Compound; Method; Remark; Result
P63/mmc RhTe(10-10) on Cmcm Sr2Ta2O7(010); r2SCAN+rVV10; this method failed a lab check: work of separation; separation work 0.39 J/m^2
tetragonal NiF2 (100) on tetragonal Ca4Sb2O (001); r2SCAN+rVV10; -; "separation work 1.19 J/m^2; minimum interfacial distance 2.14 Å; dipole-induced potential shift at the interface 1.81 eV"
ZrSi2-type HfGe2 (021) on Th3P4-type Th3Sb4 (110); r2SCAN+rVV10; this method failed a lab check: work of separation; separation work 1.54 J/m^2
tetragonal Mo3B2 (100) on cubic ZrIr3 (100); r2SCAN+rVV10; -; "separation work 5.78 J/m^2; minimum interfacial distance 2.13 Å; ΔΦ (Mo3B2 relative to ZrIr3) -0.60 eV"
tetragonal MgSiAs2 (110) on tetragonal ZnGeAs2 (110), coincidence cell 2; r2SCAN+rVV10; -; "separation work 1.01 J/m^2; minimum distance across the interface 2.36 Å; dipole-induced energy shift at the interface -0.25 eV"
cubic Mo3Si (100) on tetragonal SrMoO4 (101); r2SCAN+rVV10; this method failed a lab check: work of separation; separation work 1.07 J/m^2
Pm-3m YPt3(100) on P63/mmc MnAs(10-10); r2SCAN+rVV10; -; "separation work 2.89 J/m^2; minimum interfacial distance 2.40 Å; ΔΦ (YPt3 relative to MnAs) 0.44 eV"
rock-salt HoAs (100) on AlB2-type YSi2 (10-10); r2SCAN+rVV10; -; "separation work 1.03 J/m^2; minimum interfacial distance 2.80 Å; ΔΦ (HoAs relative to YSi2) -0.59 eV"
Re (0001)–Ta-terminated TaB2 (0001) interface; r2SCAN+rVV10; this method failed its lab check; "ideal work of separation (W_sep) 5.84 J/m^2; metal–substrate work of adhesion Wa (not exceeding 2σ_metal) 5.84 J/m^2; θc 35 °"
Au (111)–CuAlO2 (01−12) interface; r2SCAN+rVV10; this method failed a lab check: a work of adhesion's change between two substrates; "ideal work of separation (W_sep) 0.90 J/m^2; metal–substrate work of adhesion Wa (not exceeding 2σ_metal) 0.90 J/m^2; θc 105 °"
cubic antiperovskite Ca3PN (110) on orthorhombic LaYO3 (100); r2SCAN+rVV10; -; "separation work 0.97 J/m^2; minimum interfacial distance 2.22 Å; dipole-induced potential shift at the interface -0.78 eV"
rhombohedral MnTiO3 (10-14) on rhombohedral LaAlO3 (11-20); r2SCAN+rVV10; -; "separation work 1.94 J/m^2; minimum interfacial distance 1.91 Å; dipole-induced potential shift at the interface 0.18 eV"